1. amorphous InGaZnO4 (cooled at 3 K/ps), O atom (bonded to 1 In, 1 Ga and 1 Zn; 3.52 Å from the defect) at interstitial H (charge -1; as a hydroxyl; nearest metals In at 2.5 Å, Zn at 2.6 Å, In at 2.6 Å, Ga at 2.8 Å and Zn at 2.8 Å): HSE06 on r2SCAN geometries (remark: such values missed their lab check; a learned potential made the glass; it may ionize in a larger cell; metals trap two of the electrons, and in HSE06 such forms are almost never as stable as charge +1) NQCC C_Q for ¹⁷O -2.40 MHz